First-principles data

- gallium phosphide (GaP), Cd–H defect pair (Cd_Ga–H_i), charge 0, C3v symmetry: RPBE at r²SCAN's lattice d(H–P) at the defect (64-atom host supercell, 1 k-point) 1.406 Å